DFT results

formula; system; method; remark; distance from Mo to its nearest atom [Å]
amorphous TiSi2O6 with one added Mo atom; defect charge 0, energetically preferred site of each cell, arithmetic mean over cells; DFT-r2SCAN; "this method missed its lab check; a learned potential made the glass; charge or spin leaves the guest in some cells; an electronic state is unsure"; 2.00